Computed values

At the r2SCAN level, IrLi2Si3 [P63/mmc] shows an elastic constant (C11) of 206 GPa, an elastic constant (C12) of 70.5 GPa, an elastic constant (C13) of 63.8 GPa, an elastic constant (C33) of 318 GPa and an elastic constant (C44) of 74.8 GPa. At the r2SCAN+rVV10 level, AsBi4La8Te3 [R-3m] shows an electrons per atom (filled shells, La 5d) of 2.0, an electrons per atom (filled shells, La 4f) of 0.2, a band centre from the Fermi level (filled shells, La 4f) of -1.90 eV, an electrons per atom (filled shells, Bi 6s) of 1.6, a band centre from the Fermi level (filled shells, Bi 6s) of -10.79 eV and an electrons per atom (filled shells, Bi 6p) of 3.7. At the r2SCAN level, Ca6FGe2N [Fm-3m] shows a bulk over shear modulus of 1.16, a longitudinal sound speed of 6.02 km/s, a transverse sound speed of 3.82 km/s, a mean sound speed of 4.20 km/s, a Debye temperature of 448 K and a minimum lattice thermal conductivity of 0.98 W/(m K). At the r2SCAN+U shifted to the HSE06 gap level, GaO5SrU [C2/c] shows an onset of direct absorption at 1 per μm of 5.45 eV, a theoretical onset above band gap of 1.51 eV, an onset of direct absorption at 10 per μm of 5.66 eV, a direct absorption at 589 nm of 0.00 per μm and an efficiency of an ideal solar cell 0.5 μm thick by direct absorption of 0.0 %. According to r2SCAN, Ca2Mg9Y [R-3m] has a wavelength (dip in reflectance) of 620 nm and a reflectance (dip in reflectance) of 64 %. According to r2SCAN, As4HfNi2Pd2Zr2 [Pm] has an electrons per atom (filled shells, Pd 4d) of 9.2, a band centre from the Fermi level (filled shells, Pd 4d) of -3.71 eV, an electrons per atom (filled shells, As 4s) of 1.5, a band centre from the Fermi level (filled shells, As 4s) of -12.10 eV, an electrons per atom (filled shells, As 4p) of 3.8 and a band centre from the Fermi level (filled shells, As 4p) of -4.23 eV. According to r2SCAN, CaCd2Pt [Pnma] has an interband ε2 (0.5 eV) of 99, an interband ε2 (0.75 eV) of 43, an interband ε2 (1 eV) of 39, an interband ε2 (1.25 eV) of 24, an interband ε2 (1.5 eV) of 18 and an interband ε2 (2 eV) of 13. At the r2SCAN+rVV10 level, C13H13ClN4O [P-1] shows an energy of formation of -0.1 eV/atom.